DFT results

tetragonal CoRh4Ge2(001) slab in P4/mmm, No. 123, slab: large
functional: r²SCAN
adsorption energy E_ads of N at the r2SCAN level: -0.51 eV
adsorption energy E_ads of O at the r2SCAN level: 0.95 eV
difference in adsorption energies (N minus O) at the r²SCAN level: -1.46 eV

orthorhombic Ba2ZnHfO5 in Imma, No. 74
functional: r²SCAN
B0: 122 GPa

monoclinic KFeAs2O7 in P21/c, No. 14
functional: r2SCAN+U
mass density: 3.69 g/cm³
decomposition energy (negative if stable): -33 meV/atom
measured: KFeAs2O7 (P-1): density = 3.799 g/cm³ (single crystal, calculated from X-ray cell, X-ray diffraction)

NiSc2TiO6 in R3, neutral O vacancy
functional: r2SCAN+U
total magnetic moment difference (cell with one vacancy minus perfect cell): -2 Bohr magnetons

cubic NiPt7(111) slab in Fm-3m, No. 225
functional: r²SCAN
remark: on the NiPt3 side of (111), O next to Ni, H to Pt
r²SCAN barrier height ΔE‡ for dissociating adsorbed H2O: 1.01 eV
kinetic barrier to dissociative adsorption of H2O gas with the r2SCAN meta-GGA: 0.29 eV
transition-state (TS) energy for H2O splitting at the r2SCAN level: 0.29 eV

Ni9Pt in P4/mmm
functional: r²SCAN
net magnetization: 0.70 Bohr magnetons per atom

trigonal LiCaYMg3N4 in P3m1, No. 156
functional: r2SCAN+rVV10
B0: 120 GPa

Sc3Pd4Sn in Im-3m
functional: r²SCAN
heat of formation: -0.81 eV atom⁻¹